Computed values

a threefold-coordinated Si atom (O_3≡Si•) near the interface of SiO2 on Si(111) (model 2) (a-SiO2 side of interface 1, d = 1.2 Å) was studied in DFT-HSE06 (remark: one site in one model; this method missed its lab check), where its isotropic Si-29 hyperfine coupling of the atom with the most spin (charge state 0) equals -1261.8 MHz.

an O vacancy near the interface of SiO2 on 4H-SiC(1-100) (4.6 Å into the amorphous SiO2 from interface 2, at a site bonded to 2 Si) was studied in DFT-HSE06 (remark: one site in one model; this method missed its lab check), where its isotropic Si-29 hyperfine coupling of the atom with the most spin (charge state +1) equals -1246.1 MHz.